A Ga atom (bonded to 6 O; 3.86 Å from the defect) at an O vacancy (charge 0; the missing O was bonded to 2 In and 1 Ga; nearest metals In at 1.6 Å, Ga at 1.8 Å, In at 2.7 Å, Ga at 3.0 Å and Ga at 3.3 Å) in a-InGaO (In:Ga = 1:2) was studied in LAK on r2SCAN geometries (remark: such values missed their lab check; a learned potential made the glass), where its C_Q(⁷¹Ga) equals 15.1 MHz.
A Ga atom (bonded to 4 O; 3.82 Å from the defect) at interstitial H (charge -1; as a hydroxyl; nearest metals Ga at 2.5 Å, Ga at 2.5 Å, Ga at 2.6 Å, Ga at 3.0 Å and Ga at 3.1 Å) in amorphous Ga-Zn oxide (Ga:Zn = 2:1) was studied in HSE06 on r2SCAN geometries (remark: such values missed their lab check; a learned potential made the glass; metals trap two of the electrons; includes a lasting rearrangement of the glass), where its C_Q(⁷¹Ga) equals 20.2 MHz.
A Ga atom (bonded to 5 O; to 4 O without the defect; 3.02 Å from the defect) at interstitial H (charge -1; as a hydroxyl; nearest metals Ga at 2.4 Å, In at 2.4 Å, Ga at 2.5 Å, Zn at 2.6 Å and Ga at 2.7 Å) in amorphous In-Ga-Zn-O (In:Ga:Zn = 1:4:1) was studied in HSE06 on r2SCAN geometries (remark: such values missed their lab check; a learned potential made the glass; metals trap two of the electrons, and in HSE06 such forms are almost never as stable as charge +1), where its C_Q(⁷¹Ga) equals 14.7 MHz.
Within r²SCAN, a Ga atom (bonded to 5 O at 1.84 to 2.24 Å) in a-InGaO (In:Ga = 1:1) (defect-free, melt-quenched sample 5) (remark: such values missed their lab check; a learned potential made the glass) is found to have a C_Q(⁷¹Ga) of -16.8 MHz and an electric field gradient asymmetry parameter of 0.47.
Within HSE06 on r2SCAN geometries, a Ga atom (bonded to 4 O at 1.80 to 1.83 Å) in Ga2O3 (amorphous) (defect-free, melt-quenched sample 7) (remark: such values missed their lab check; a learned potential made the glass) is found to have a C_Q(⁷¹Ga) of 13.8 MHz.
A Ga atom (neighbours O at 1.95, 1.96, 1.98 and 2.12 Å; H at 1.55 Å; nearest metal Ga at 2.82 Å; 1.55 Å from the defect) at interstitial H (charge -1; as H on metal; nearest metals Ga at 1.5 Å, Zn at 2.1 Å, Ga at 2.7 Å, Zn at 2.9 Å and Ga at 3.1 Å) in a-GaZnO (Ga:Zn = 1:1) was studied in r²SCAN (remark: such values missed their lab check; a learned potential made the glass; usually not the lowest form at this charge; includes a lasting rearrangement of the glass), where its C_Q(⁷¹Ga) equals -35.6 MHz and its electric field gradient asymmetry parameter equals 0.18.
Within r²SCAN, a Ga atom (bonded to 4 O; 2.28 Å from the defect) at an O vacancy holding one H (charge -1; as H on metal; the missing O was bonded to 2 In and 1 Ga; nearest metals In at 1.6 Å, Ga at 2.4 Å, In at 2.4 Å, Ga at 2.8 Å and Zn at 3.1 Å) in amorphous In-Ga-Zn-O (In:Ga:Zn = 2:3:1) (remark: such values missed their lab check; a learned potential made the glass; metals trap two of the electrons, and in HSE06 such forms are almost never as stable as charge +1; the sign means little, as η is near 1) is found to have a C_Q(⁷¹Ga) of -11.1 MHz and an electric field gradient asymmetry parameter of 0.94.
Within HSE06 on r2SCAN geometries, a Ga atom (bonded to 4 O; 3.86 Å from the defect) at an O vacancy with one H 2.3 Å away (charge -1; as H on metal; the missing O was bonded to 2 In and 2 Ga; the metals nearest to the vacant site are In at 1.8 Å, Ga at 2.2 Å, In at 2.4 Å, Ga at 2.4 Å and In at 2.8 Å) in amorphous In-Ga-Zn-O (In:Ga:Zn = 3:2:1) (remark: such values missed their lab check; a learned potential made the glass; metals trap two of the electrons, and in HSE06 such forms are almost never as stable as charge +1) is found to have a C_Q(⁷¹Ga) of -16.1 MHz.
A Ga atom (bonded to 4 O; 3.84 Å from the defect) at an O vacancy (charge +2; the missing O was bonded to 3 Ga; nearest metals Ga at 1.8 Å, Ga at 2.3 Å, Ga at 2.4 Å, Ga at 2.5 Å and In at 3.5 Å) in a-InGaO (In:Ga = 1:5) was studied in r²SCAN (remark: such values missed their lab check; a learned potential made the glass), where its C_Q(⁷¹Ga) equals -16.6 MHz and its electric field gradient asymmetry parameter equals 0.63.
A Ga atom (bonded to 5 O; 3.68 Å from the defect) at an O vacancy holding one H (charge +1; as H on metal; the missing O was bonded to 3 Ga and 1 Zn; nearest metals Ga at 1.7 Å, Ga at 2.1 Å, Ga at 2.3 Å, Zn at 2.8 Å and Ga at 3.5 Å) in a-GaZnO (Ga:Zn = 5:1) was studied in HSE06 on r2SCAN geometries (remark: such values missed their lab check; a learned potential made the glass), where its C_Q(⁷¹Ga) equals 14.3 MHz.
Within HSE06 on r2SCAN geometries, a Ga atom (bonded to 4 O; 3.42 Å from the defect) at an O vacancy with one H 2.1 Å away (charge -1; as H on metal; the missing O was bonded to 1 Ga and 3 Zn; the metals nearest to the vacant site are Ga at 1.7 Å, Zn at 1.8 Å, Zn at 2.0 Å, Zn at 2.6 Å and Zn at 2.7 Å) in amorphous InGaZnO4 (cooled at 270 K/ps) (remark: such values missed their lab check; a learned potential made the glass; it may ionize in a larger cell; metals trap two of the electrons, and in HSE06 such forms are almost never as stable as charge +1; includes a lasting rearrangement of the glass) is found to have a C_Q(⁷¹Ga) of 21.0 MHz.
Within LAK on r2SCAN geometries, a Ga atom (bonded to 5 O; 3.85 Å from the defect) at interstitial H (charge -1; as H on metal; nearest metals Zn at 1.8 Å, In at 2.0 Å, Zn at 2.6 Å, Ga at 2.8 Å and Ga at 2.9 Å) in amorphous In-Ga-Zn-O (In:Ga:Zn = 1:3:2) (remark: such values missed their lab check; a learned potential made the glass; usually not the lowest form at this charge) is found to have a C_Q(⁷¹Ga) of 4.4 MHz.
A Ga atom (neighbours O at 1.88, 1.88, 1.95, 2.02 and 2.08 Å; nearest metal Ga at 2.78 Å; 3.63 Å from the defect) at an O vacancy (charge +2; the missing O was bonded to 1 In and 3 Ga; nearest metals In at 2.0 Å, Ga at 2.3 Å, Ga at 2.3 Å, Ga at 2.6 Å and Ga at 3.4 Å) in amorphous In-Ga-Zn oxide (In:Ga:Zn = 1:2:1) was studied in LAK on r2SCAN geometries (remark: such values missed their lab check; a learned potential made the glass; includes a lasting rearrangement of the glass), where its C_Q(⁷¹Ga) equals -16.2 MHz and its electric field gradient asymmetry parameter equals 0.77.
A Ga atom (bonded to 4 O; 3.09 Å from the defect) at an O vacancy with one H 2.4 Å away (charge -1; as H on metal; the missing O was bonded to 1 Ga and 3 Zn; the metals nearest to the vacant site are Zn at 1.6 Å, Ga at 1.8 Å, Zn at 2.0 Å, Zn at 2.5 Å and Zn at 3.5 Å) in a-GaZnO (Ga:Zn = 1:2) was studied in HSE06 on r2SCAN geometries (remark: such values missed their lab check; a learned potential made the glass; metals trap two of the electrons, and in HSE06 such forms are almost never as stable as charge +1), where its C_Q(⁷¹Ga) equals 18.6 MHz.
Within r²SCAN, a Ga atom (bonded to 4 O at 1.76 to 1.95 Å) in a-InGaO (In:Ga = 2:1) (defect-free, melt-quenched sample 7) (remark: such values missed their lab check; a learned potential made the glass) is found to have a C_Q(⁷¹Ga) of -26.8 MHz and an electric field gradient asymmetry parameter of 0.88.